Calculated properties

Formula & Space group & Case & Theory & Remark & Result \\
\hline
Mn2IrAl & F-43m & (110) face, 8.3 Å film & HSE & doubtful: it includes the strain energy of another functional's geometry & surface energy 1.7 J m-2 \\
Ti6Co7 & R-3m & - & GGA-PBEsol & - & cell volume per atom 12 A^3/atom \\
Hf3Zr3GaBi2 & P-62m & - & HSE12s & - & cell volume per atom 22 A^3/atom \\
Nb2W2S7Te & P1 & - & GFN1-xTB (tight binding) & - & density of states within about 0.4 eV of the Fermi energy 0.612 states/eV per atom \\